Computed values

Task: estimate the r²SCAN result for an ordered alloy with Cr on 1 of 16 Cu sites in Cu (Fm-3m) (neutral Cu15Cr cell of symmetry Im-3m).
Answer: mean lattice constant a (of the host's cell) 3.599 Å and magnetic moment of Cr 3.22 μB

Q: What does rev-vdW-DF2 give for Ir(cod)Cp adsorbed on Ir(111) precovered with 7.4 O per nm² (1.61 nm² cell, cod: 1,5-cyclooctadiene) (remark: this method missed its lab check on clean surfaces)?
A: The formation energy (against Ir(cod)Cp(g)) is -1.50 eV and the change in adsorption energy from the clean surface (positive if weaker) is -0.29 eV.

Q: What does r2SCAN+rVV10 give for the reaction SiH3(NiPr2) → SiH3* + NiPr2* (dissociative adsorption) on Mo(110) with a 0.5 ML p(2×1) O overlayer in threefold hollow sites (1.12 nm² cell)?
A: The zero-point correction to the activation barrier (from the adsorbed state) is -0.04 eV, the zero-point correction to the transition-state energy (relative to the separated reactants) is -0.06 eV, the zero-point correction to the adsorption energy before reaction is -0.02 eV and the zero-point correction to the reaction energy (from the separated reactants to the product) is -0.04 eV.

Q: What does rev-vdW-DF2 give for an ordered monolayer of the thiol C18H38S (R-SH → RS* + H*, R = octadecyl, H* on a surface anion) on bare (0001) surface of α-Al₂O₃ (3.41 molecules per nm², 2 per cell) (remark: this kind of calculation missed its lab check; such tilts were far too large)?
A: The mean tilt of the tails from the surface normal is 54 degrees.

Task: estimate the r2SCAN+rVV10 result for an N atom (in C9H17N2Zr; bonded to 2 C and Zr; one of 2 alike) of reacted ZrCp(NMe2)3 (split into C9H17FN2Zr (with F from the slab, on F) and C2H6N (on Si)) on silicon (100) surface in the 2×1 reconstruction with one fluorine atom bonded to each dimer atom (coverage 0.85 per nm²) (remark: other products may be lower).
Answer: shortest bond length N-C 1.44 Å, longest bond length N-C 1.45 Å, bond length N-Zr 2.05 Å and height above the adsorbate-free surface's top heavy atom 3.5 Å

Task: estimate the r2SCAN+rVV10 result for polar orthorhombic HfO₂ (space group Pca2_1) with 3.12% of the cations replaced by Sc and 3.12% by V (stress-free, one quasi-random Hf30ScVO64 cell, uniform polarization reversal with the polar and spacer layers swapping roles) (remark: this method missed its lab check; another path to the same state is lower; real films switch at far lower fields).
Answer: intrinsic coercive field from the path's steepest slope (forward) 14.5 MV/cm and intrinsic coercive field from the path's steepest slope (backward) 14.8 MV/cm

Task: estimate the one-shot HSE06 on r2SCAN+rVV10 orbitals and geometries result for an isolated slab with 4 metal-atom layers built from bulk non-polar Pbcn Hf₀.₅Zr₀.₅O₂ in the (110) orientation (indexed on a 5.0 × 5.7 × 5.2 Å cell, Hf and Zr in alternate planes, with 3 H2O taken up on each face per 39 Å² cell) (remark: not checked against measurements; it may have no barrier to the lower form; some molecules are loosely bound and turn easily; sensitive to the arrangement of H; only metastable).
Answer: change in ionisation energy from the bare film (from the bulk band edge, mean of both faces) 0.25 eV

Task: estimate the HSE06 ΔSCF on r2SCAN geometries result for the (S_O–In_Hf) defect complex in monoclinic HfO₂ (charge -1, on the O site with 3 Hf at 2.04 to 2.14 Å, atom: S with 1 In at 2.32 Å, 4 Hf at 2.41 to 3.10 Å and 6 O at 2.71 to 2.93 Å, part of the defect) (remark: such values missed their lab check, which had only other elements).
Answer: core-level S 2p binding-energy shift (relative to S on O's site at charge 0) -0.04 eV

Task: estimate the r²SCAN result for Al₃Ni₂ (P-3m1, #164) (D513 structure, in tension along [0001], other stresses relaxed).
Answer: Young's modulus (at small strain) 298 GPa

Q: What does r2SCAN ΔSCF on r2SCAN+rVV10 geometries give for a Ru atom (in HORu; bonded to O, and to O of the surface) of the adsorbed product of the step O-Ru(C5H5)* + H2O + H2O → O-Ru(OH)* + CpH + H2O (earlier: RuCp2 binds at O-H and loses Cp as CpH) on α-cristobalite SiO2(101) with 4.9 single silanols per nm² (coverage 0.61 per nm²) (remark: not checked against measurements; the product may have lower forms; less sure, as electrons probably drifted into a level that the hole pulls down; about the mean of a spin-split line; functionals disagree widely; less sure for a transition metal in a compound)?
A: The core-level Ru 3d5/2 binding-energy shift (relative to Ru bonded to 10 C in gaseous RuCp2) is 2.58 eV and the final-state (screening) part of the Ru 3d5/2 shift (relative to Ru bonded to 10 C in gaseous RuCp2) is 0.39 eV.

Task: estimate the HSE06 on r2SCAN geometries result for an O atom (bonded to 1 In and 2 Ga; 2.99 Å from the defect) at an O vacancy holding one H (charge -1; as H on metal; the missing O was bonded to 1 In and 2 Ga; nearest metals Ga at 1.8 Å, In at 2.4 Å, Ga at 2.8 Å, In at 3.4 Å and Ga at 3.5 Å) in amorphous multicomponent oxide with In, Ga and Zn cations in a mole ratio of 3:2:1 (remark: such values missed their lab check; a learned potential made the glass; it may ionize in a larger cell; metals trap two of the electrons, and in HSE06 such forms are almost never as stable as charge +1).
Answer: quadrupole coupling C_Q of ¹⁷O -4.79 MHz

Task: estimate the HSE06-D3(BJ)//r2SCAN+rVV10 result for the etch step (*Ge)SiH2(OH) + HCl(g) → *GeH + SiH2Cl(OH)(g) (HCl breaking the last Si-Ge back bond) on hydrogen-terminated germanium (111) with one Ge-H bond per top-layer atom (1.25 nm² cell) (remark: r2SCAN+rVV10 missed its lab check on barriers).
Answer: activation barrier (from the adsorbed state) 1.40 eV, transition-state energy (relative to the separated reactants) 1.06 eV and reverse barrier (from the adsorbed products) 1.84 eV

Q: What does ωB97M-V/SMD//B3LYP-D4 give for acidic Ge–O hydrolysis (cluster: Ge(OH)₃-OGe(OH)₃, model for: GeO₂, etchant: aq. H₃O⁺) (2 further explicit waters, etchant at 1 mol/L, associative path) (remark: this method missed its lab check; probably too high, as the hydronium must stay beside the bond)?
A: The electronic energy of the product complex relative to the separated reactants is -44.3 kJ/mol.

Q: What does r2SCAN+rVV10 on r2SCAN geometries give for an extra Mg atom in borophosphosilicate glass with three B and two P to 14 Si (Fermi level at mid-gap) (remark: not checked against measurements; the glass is a bond-switching model; no lower charge was tried)?
A: The most stable charge state is 0.00 e.

Task: estimate the ωB97M-V without VV10//ωB97X-D3(BJ) result for gaseous MnCp(CO)(SMe2) (name: carbonyl(cyclopentadienyl)(dimethyl sulfide)manganese) (remark: not checked against measurements).
Answer: mean static electronic polarizability 21.6 Å³

Task: estimate the HISS result for silicon on the hafnium site near the interface of a-HfO₂ on a-In₃GaZn₂O₈ (0.2 Å into the amorphous In3GaZn2O8 from interface 1, at a site bonded to 6 O) (remark: one site in one model; includes a wider rearrangement of the stack; involves a charge at which the stack's own anions bond to each other; not converged with the cell's size; the same calculation in HSE06 missed its lab check).
Answer: transition level above valence band of amorphous In3GaZn2O8 (+2/0) 1.47 eV

Q: What does optB88-vdW//rev-vdW-DF2 give for the reaction Al(CH3)3* → Al(CH3)2* + CH3* on Al-terminated RuAl(100) precovered with 1.9 dmbd per nm² (1.61 nm² cell, dmbd: 2,3-dimethylbutadiene) (remark: this method puts whole depositions too far uphill; the program warned about an electronic state)?
A: The reaction energy (each species adsorbed separately) is -0.09 eV.

Q: What does rev-vdW-DF2//r2SCAN+rVV10 give for the etch reaction MgF2(s) + CH3COOH(g) → MgF(CH3COO)(g) + HF(g) of bulk MgF₂ crystal (P42/mnm) (remark: only r2SCAN+rVV10 has a lab check's verdict)?
A: The overall reaction energy per atom removed is 3.41 eV.

Q: What does HISS give for a Ga vacancy near the interface of amorphous SiO₂ on amorphous InGaZnO₄ (2.6 Å into the amorphous InGaZnO4 from interface 1) (remark: one site in one model; a metastable level in HSE06; the defect moves or rebonds away from this site; includes a wider rearrangement of the stack; the same calculation in HSE06 missed its lab check)?
A: The transition level above valence band of amorphous InGaZnO4 (+2/+1) is 1.49 eV.

Task: estimate the LAK on r2SCAN geometries result for an O atom (bonded to 1 In, 1 Ga and 1 Zn; 2.96 Å from the defect) at an O vacancy (charge +2; the missing O was bonded to 1 Ga and 3 Zn; nearest metals Zn at 2.0 Å, Zn at 2.5 Å, Zn at 2.8 Å, Zn at 2.8 Å and Ga at 3.0 Å) in amorphous multicomponent oxide with In, Ga and Zn cations in a mole ratio of 1:3:6 (remark: such values missed their lab check; a learned potential made the glass; includes a lasting rearrangement of the glass).
Answer: quadrupole coupling C_Q of ¹⁷O 4.10 MHz

Q: What does DD-r2SCAN give for As on Al's site in wurtzite AlN (P63mc) (net spin 1 μB at charge -1 and 0 μB at charge -2) (remark: one charge is never the lowest (negative U); such barriers missed their lab check, and real ones can be far lower)?
A: The classical capture barrier from the configuration-coordinate curves (electron capture at charge -1) is 0.07 eV and the Marcus capture barrier (electron capture at charge -1) is 0.09 eV.

Task: estimate the DD-PBE0 on HSE06 geometries result for the (Mg_C–Al_C) defect complex in diamond (C) (charge +1, spin 1, about C3v symmetry, nucleus: C with 4 C at 1.54 to 1.55 Å, 2.52 Å from the atom with the most spin, mean of 3 alike).
Answer: isotropic ¹³C hyperfine coupling a 2.71 MHz, axial ¹³C hyperfine coupling b (A∥ = a + 2b) -0.61 MHz and net spin on the atom (in its Voronoi cell) 0.010 electrons

Task: estimate the HSE06 on r2SCAN geometries result for a Ga atom (bonded to 4 O; 3.56 Å from the defect) at an O vacancy holding one H (charge -1; as H on metal; the missing O was bonded to 1 In and 2 Ga; nearest metals Ga at 1.8 Å, In at 2.1 Å, Ga at 2.1 Å, Ga at 3.4 Å and Ga at 3.6 Å) in amorphous oxide of In and Ga in the atomic ratio 1:5 (remark: such values missed their lab check; a learned potential made the glass; metals trap two of the electrons, and in HSE06 such forms are almost never as stable as charge +1).
Answer: quadrupole coupling C_Q of ⁷¹Ga 19.3 MHz

Q: What does DD-r2SCAN give for a vacancy of Ga in zinc-blende GaP (F-43m) (net spin 1 μB at charge -2 and 0 μB at charge -3)?
A: The transition level above valence band (-2/-3) is 1.19 eV and the transition level below conduction band (-2/-3) is 1.16 eV.